We ran LAK on r²SCAN geometries on an O atom (bonded to 1 In and 2 Ga; 2.80 Å from the defect) at an O vacancy (charge +2; the missing O was bonded to 2 In and 1 Ga; nearest metals Ga at 2.1 Å, In at 2.5 Å, In at 2.5 Å, Ga at 2.6 Å and Ga at 3.3 Å) in amorphous InGaZnO4 (remark: such values missed their lab check; a learned potential made the glass) and found that its ¹⁷O quadrupole coupling C_Q (eQV_zz/h) is 5.11 MHz.